When MnIrGe (P63/mmc) is calculated with r²SCAN+rVV10, the formation energy is -0.36 eV/atom.
We ran DFT (r2SCAN) on Bi3Th4PaO15 (R3m) and found that its net magnetic moment is 0.00 μB/atom.
We ran r²SCAN+rVV10 on Cs3RbPb2Sn2 (Cc) and found that its volume is 46.9 Å³/atom.
When V3Rh2 (I4/mmm) is calculated with DFT (r2SCAN), the largest atomic moment is 1.26 μB, the magnetisation is 0.00 T, the size of the spin polarisation at Fermi level is 0.00 % and the lead of parallel spins over the best other order is -67 meV per magnetic atom.
We ran DFT (r2SCAN) on In2WN4 (Fd-3m) and found that its formation energy is -0.17 eV/atom.
When InSbO3 (P21) is calculated with r²SCAN+rVV10, the calculated band gap is 2.83 eV.
When Co9Al (P4/m) is calculated with DFT (r2SCAN), the bulk modulus is 193 GPa.
We ran r²SCAN+rVV10 on Sr2ThS4 (I-42d) and found that its density is 5.33 g/cm³ and its cohesive energy is 5.62 eV/atom.
We ran r²SCAN+rVV10 on BeSn2N2 (P-4m2) and found that its density is 6.29 g/cm³, its energy above competing phases is 600 meV/atom and its cohesive energy is 3.91 eV/atom.
We ran DFT (r2SCAN) on Bi3TaO8 (P-1) and found that its net magnetic moment is 0.00 μB/atom.
When K4LiBi11Fe12O38 (F-43m) is calculated with r²SCAN+rVV10, the formation energy is -1.48 eV/atom.
When ZnBe2Si3N6 (Pm) is calculated with DFT (r2SCAN), the electronic permittivity by r2SCAN is 4.49.
We ran DFT (r2SCAN) on Cu2VO5 (P21/c) and found that its density is 4.92 g/cm³, its energy above competing phases is 23 meV/atom and its cohesive energy is 4.80 eV/atom.
In the lab, CaAl2O4 (P21/c) shows a density of 2.98 g/cm³ (printed as relative density). When calcium ferrite-type CaAl2O4 (Pnma) is calculated with DFT (r2SCAN), the density is 3.99 g/cm³, the energy above competing phases is 32 meV/atom and the cohesive energy is 6.24 eV/atom.
When Cu2MnWTe5 (P3) is calculated with r²SCAN+rVV10, the formation energy is -0.14 eV/atom.
When Co3MoN4 (P-43m) is calculated with DFT-PBEsol, the density is 6.83 g/cm³, the energy above competing phases is 81 meV/atom and the states at Fermi level is 0.93 per eV per atom.